crystal & system & theory & remark & nuclear quadrupole coupling constant C_Q of ¹⁷O [MHz] & asymmetry parameter of the nuclear quadrupole interaction \\
\hline
amorphous In$_{2}$O$_{3}$ & O atom (bonded to 4 In; 2.84 Å from the defect) at interstitial H (charge -1; as a hydroxyl; nearest metals In at 2.5 Å, In at 2.6 Å, In at 2.7 Å, In at 2.8 Å and In at 2.9 Å) & r2SCAN & such values missed their lab check; a learned potential made the glass; it may ionize in a larger cell; metals trap two of the electrons, and in HSE06 such forms are almost never as stable as charge +1; includes a lasting rearrangement of the glass & -2.98 & 0.83 \\